First-principles data

When Pb8SnGe7F48 in P-1, No. 2 is calculated with PBE0, the calculated band-gap energy is 7.22 eV.
When PtGe32Si31 in P-43m, No. 215 is calculated with HSE06, the calculated band-gap energy is 0.00 eV.